{"formula": "AlPOTeSe2", "sg": "P1", "xc": "r2SCAN meta-GGA", "average distance d_avg from Te to the 2 nearest atoms [Å]": 2.532}
{"formula": "Al2Te3", "sg": "Cc", "xc": "r2SCAN meta-GGA", "average distance d_avg from Te to the 2 nearest atoms [Å]": 2.632}
{"formula": "ordered Ga2Te1.5Se1.5", "sg": "P1", "xc": "HSE06 hybrid DFT", "average distance d_avg from Te to the 2 nearest atoms [Å]": 2.654}
{"formula": "ordered Ga2Te2.5Se0.5", "sg": "P1", "xc": "HSE06 hybrid DFT", "average distance d_avg from Te to the 2 nearest atoms [Å]": 2.644}